{"formula": "Ac1 Br7 Sn2", "sg": "Cmc2_1", "xc": "r2SCAN+rVV10", "net spin moment [μ_B/atom]": 0.00}
{"formula": "La1 O4 Ti1 Tl1", "sg": "P4/nmm", "xc": "r2SCAN", "net spin moment [μ_B/atom]": 0.00}
{"formula": "Ba4 C2 Cu1 Li1 O10", "sg": "I-42m", "xc": "r2SCAN", "net spin moment [μ_B/atom]": 0.00}
{"formula": "Al1 B1 O3", "sg": "C2/c", "xc": "HSE06", "net spin moment [μ_B/atom]": 0.00}
{"formula": "Ca1 Ga1 N1", "sg": "P4/nmm", "xc": "PBE", "net spin moment [μ_B/atom]": 0.00}
{"formula": "F6 Pb2 Zn1", "sg": "Aea2", "xc": "r2SCAN+rVV10", "net spin moment [μ_B/atom]": 0.00}
{"formula": "Cl2 K1 Tl1", "sg": "Fd-3m", "xc": "r2SCAN+rVV10", "net spin moment [μ_B/atom]": 0.00}
{"formula": "Be1 Cu2 S4 Ti1", "sg": "P-42m", "xc": "r2SCAN+rVV10", "net spin moment [μ_B/atom]": 0.00}